Computed values

Na2ScO6I (R-3) | PBEsol | lowest zone-centre optic mode frequency (negative when imaginary) 70.22 cm⁻¹ | relative permittivity ε_r (electronic contribution, averaged over directions) 4.005 | isotropically averaged refractive index n(λ → ∞) 2.001 | linear birefringence (e-ray index minus o-ray index) 0.018
Mg3Nb2O8 (C2/m) | HSE06 | theoretical electronic band gap 6.1 eV
AgMgLiTe₂ (I-4m2, no. 119) | SCAN (remark: doubtful: it includes the strain energy of another functional's geometry) | formation energy per atom -0.6 eV per atom
Ru₅CoTa₂ (I4/mmm, no. 139), at 1.5 GPa | r2SCAN | density of states N(E) averaged over approximately E_F ± 0.2 eV 1.039 states/eV per atom
NbTiHfN₃ (I4mm, no. 107) | r²SCAN+SOC | formation energy per atom -1.7 eV per atom
CuCsSe (Cmcm, no. 63) | PBEsol | low-frequency dielectric constant 8
AgScO₂ (P6₃/mmc, no. 194), +0.5% biaxial strain in the (0001) plane | PBEsol | theoretical min. direct gap 2.727 eV
NaKC₂N₂ (C2/c, no. 15) | LDA (remark: doubtful: it relaxed to a cell whose proportions differ from the given one's by over 8%) | effective mass of electrons 0.93 m_e
ordered Zr₀.₅Ti₁.₅Pd (Amm2, no. 38) | HSE06 | density of states N(E) averaged over approximately E_F ± 0.4 eV 0.545 states/eV per atom | VRH shear modulus G 55.06 GPa | E_VRH 146.6 GPa | ω_max(Γ) of the simulation cell 302.7 cm⁻¹ | mixing energy relative to Zr₂Pd and Ti₂Pd in the I4/mmm structure 32.60 meV atom⁻¹ | polycrystalline Poisson's ratio ν (Hill average) 0.332
AlIn₂Hf₃ (P4/mmm, no. 123) | HSE06 | formation energy per atom -0.3 eV per atom
AlGaPAs (R3m, no. 160), -1% uniaxial strain along [0001] | GFN1-xTB (tight binding) | lowest zone-centre optic mode frequency (negative when imaginary) 58.18 cm⁻¹
huanzalaite (WMgO₄), +2% biaxial strain in the (001) plane | PBEsol | elastic strain energy 6.425 meV atom⁻¹ | average in-plane normal stress (+ tensile, − compressive) 4.507 GPa
CuMg₂Si₂ (P4/mbm, no. 127) | PBEsol | formation energy per atom -0.1 eV per atom
NiMg₂Si (P6₃/mmc, no. 194) | MS-PBEl | theoretical electronic band gap 0.0 eV
Ca₂SrO₃ (P-3m1, no. 164) | PBEsol | bulk modulus B 107 GPa
ZnPd₂Ta (Fmmm, no. 69) | HSE06 | V/N 15 Å3/atom